DFT (r2SCAN) predicts that the (100) In4CaSe7 surface (space group C2) has a surface energy of 0.41 J/m².

DFT (r2SCAN) gives Ir2NbB2 (space group Imm2) a formation energy of -0.50 eV per atom.

DFT (r2SCAN) gives Tl2TeO6 (space group P321) a volume of 13.4 Å³ per atom.

vdW-DF-cx gives LaCa4N3 (space group R-3m) a volume of 22.3 Å³ per atom.

r2SCAN+U gives Cr2BeO4 (space group Pnma) (temperature: 600) a share of the heat-carrying phonons' scattering that is by four-phonon collisions at 600 K by the Boltzmann equation in r2SCAN+U of 3.9 % and a free path beyond which half of the heat is carried at 600 K by the Boltzmann equation in r2SCAN+U of 48.3 nm.

DFT (r2SCAN) gives the (11-26) Hf3La4O12 surface (space group R-3) a surface energy of 1.28 J/m².

DFT (r2SCAN) gives ReAl2 (space group I4/mmm) a density of 9.25 g/cm³, an energy above competing phases of 76 meV/atom, a cohesive energy of 5.20 eV/atom and a states at Fermi level of 0.45 per eV per atom.

a fit to the RPA's screening (on r2SCAN's bands) predicts that TiHgO3 (space group R-3c) has an inverse range of the screening of 1.47 Å⁻¹.

HSE06+D3 gives Sc2TeSe2 (space group Immm) a magnetic moment of 0.00 μB per atom.

DFT (r2SCAN) gives InMgS2 (space group Fd-3m) a density of 4.19 g/cm³, an energy above competing phases of 184 meV/atom, a cohesive energy of 3.51 eV/atom and a states at Fermi level of 0.35 per eV per atom.

r2SCANh predicts that BaTi2O3F4 (space group C2/m) has a volume of 13.3 Å³ per atom.

r2SCAN+U predicts that UBaO4 (space group Pbcm) has a shear modulus of 41 GPa and a Young's modulus of 109 GPa.

DFT (r2SCAN) predicts that Zr3B2N2 (space group R3m) has a formation energy of -1.47 eV per atom.

r2SCAN+rVV10 predicts that the (11-23) ordered K0.5Na0.5Cl surface (space group R-3m) has a surface energy of 0.38 J/m².

DFT (r2SCAN) predicts that CuSrBS4 (space group I-4) has a density of 3.45 g/cm³, an energy above competing phases of 114 meV/atom and a cohesive energy of 4.27 eV/atom.

rev-vdW-DF2 gives AuPb3SbS5 (space group Cm) a density of 7.11 g/cm³ and an energy above competing phases of 55 meV/atom.

r2SCAN+rVV10 gives the (01-1) W2HgSmO8 surface (space group P-1) a surface energy of 0.72 J/m².

DFT (r2SCAN) gives MgTiB4 (space group P6/mmm) a volume of 9.0 Å³ per atom.

DFT (r2SCAN) gives SnO (space group R-3) a formation energy of -1.29 eV per atom. Experiment gives SnO (romarchite, P4/nmm) a formation enthalpy of -280.71 kJ/mol.

DFT (r2SCAN) gives InCu2O4 (space group R-3m) a formation energy of -1.05 eV per atom.

DFT (r2SCAN) gives K4TeAt2 (space group I4/mmm) a change of the mean refractive index with pressure of 37.42 10⁻³ per GPa, a largest stress-optic coefficient of 15.32 per TPa, a largest acousto-optic figure of merit for longitudinal sound of 31.56 10⁻¹⁵ s³/kg and a largest Brillouin figure n⁷p²/ρv of 217.2 10⁻⁹ m² s/kg.

DFT (r2SCAN) gives MoWSi (space group P-62m) a calculated band gap of 0.00 eV.

DFT-PBEsol gives the (10-13) Mo2VTi2C4 surface (space group P-3m1) a work function of 4.20 eV.

hybrid DFT (HSE06) gives RaSi4O9 (space group P321) a magnetic moment of 0.00 μB per atom.